transition-state theory on optB88-vdW//r2SCAN+rVV10 run on W(110) (clean surface), reaction Hf(NMe2)4 → C8H23HfN4* + H* (by C-H scission; Hf(NMe2)4 = tetrakis(dimethylamido)hafnium) at a full inhibitor layer of 2,2,6,6-tetramethyl-3,5-heptanedione (enol) (bound by Hthd → C11H19O2* + ½ H2; 1.3 per nm²), in-plane cell area 1.48 nm², pressure of the gas 10 Pa (remark: not checked against measurements; other bonds change too; with estimated vibrations) finished: log10 of the reverse rate constant in s⁻¹ at 250 °C = 5.5
PBEsol ΔSCF on r2SCAN geometries run on α-aluminum(III) oxide in No. 167, Ni(i) defect, charge 0, atom: O with 4 Al at 1.82 to 2.08 Å and 1 Ni at 1.83 Å, 1.8 Å from the defect (remark: such values missed their lab check) finished: O 1s core-level binding energy shift from the defect-free crystal = 0.08 eV
scalar-relativistic ωB97M-V run on isolated neutral Ni–Ag atom pair, lowest potential curve found, separated-atom asymptote set to zero (remark: not checked against measurements) finished: pair interaction energy at an interatomic distance of 1.3 Å = 35.45 eV, pair interaction energy at an interatomic distance of 1.4 Å = 22.30 eV, pair interaction energy at an interatomic distance of 1.5 Å = 13.71 eV, pair interaction energy at an interatomic distance of 1.6 Å = 8.124 eV, pair interaction energy at an interatomic distance of 1.8 Å = 2.133 eV, pair interaction energy at an interatomic distance of 2 Å = -0.420 eV
DFT-HSE06 run on rhombohedral IGZO (ZnInGaO4) in No. 160, Ta(In) defect, ordered cell, defect charge +2 (remark: its small supercell probably lowers the symmetry) finished: distance between Ta and its 3 nearest O neighbours = 1.99 Å, stretching force constant between tantalum and each of its 3 nearest oxygen atoms = 7.5 eV/Å², distance from Ta to each of its 4th through 5th closest O neighbors = 2.03 Å, k_stretch(Ta–O) for the 4th–5th nearest O = 4.9 eV/Å², interatomic distance r(Ta–O) to the 6th closest O atom = 2.04 Å, Ta–O stretching force constant for the 6th nearest O atom = 4.1 eV/Å²
r2SCAN+rVV10//rev-vdW-DF2 run on adsorbed CN layer on Si-terminated h-MoSi2(10-11), supercell area of 1.07 nm² (remark: not checked against measurements; the surface itself rearranges; at best metastable in rev-vdW-DF2; lies above a mixture of thinner and denser layers in rev-vdW-DF2; may be too high, as it was run without spin; may be far too high, as forms that rebuild the surface were set aside) finished: adsorbate formation energy, averaged over all adsorbates at 11.2/nm², with respect to CH4(g), NH3(g) and H2(g) = 2.98 eV
rev-vdW-DF2 run on SiI3N(CH3)2/t-WSi2(112) (Si-terminated) (remark: this method missed its lab check) finished: adsorption energy (negative values indicate binding) = -1.21 eV, formation energy, gas references CH4, NH3, SiH4, HI and H2 = -1.87 eV
DFT-r2SCAN run on diamond cubic Si in Fd-3m, Mg on Si's site, in its lowest form at each charge finished: algebraically smallest eigenvalue of P_ij, the elastic dipole tensor, in the -1 charge state with E_F at the valence-band edge (positive if the crystal expands) = 2.1 eV, middle of the three eigenvalues of the elastic dipole P, charge state q = -1, Fermi level pinned at the VBM, P > 0 for expansion = 9.0 eV, most positive principal value of the elastic dipole tensor for charge state -1, Fermi level pinned at the VBM (positive for an expansive defect) = 9.0 eV
RPBE//r2SCAN+rVV10 run on H-passivated Si0.75Ge0.25(001)-2×1, except at the reaction site, pseudomorphic to Si with −1.0% in-plane strain, reaction SiH2Cl2(g) → SiH2Cl* + Cl* (dissociative adsorption; SiH2Cl goes to the Ge atom and Cl to the Si atom) at the two atoms of one dimer (bare Si and bare Ge), 2.36 nm² supercell (remark: r2SCAN+rVV10 missed its lab check on barriers; a barrierless path may exist; one random arrangement of the alloy) finished: activation energy with respect to the adsorbed reactant = 0.21 eV, ΔE_TS with reactants at infinite separation as reference = 0.35 eV, reverse barrier height E_b,rev = 1.63 eV, energetic span of the reaction path (largest rise from any state to a later one) = 0.35 eV